DFT results

| compound | symmetry | system | method | remark | result |
|---|---|---|---|---|---|
| ordered CsCaP0.5As0.5 | P4mm, #99 | neutral Cs vacancy (next to 4 As, 4 Ca, 4 Cs and 2 P), 48 atoms/cell | HSE06 | - | theoretical widest gap near the Fermi level 2.302 eV; theoretical gap between filled and empty levels 0.000 eV |
| BeZnS2(010) slab | Pmn21, #31 | film thickness 14.5 Å | LDA | doubtful: it includes the strain energy of another functional's geometry | surface energy 0.83 J/m² |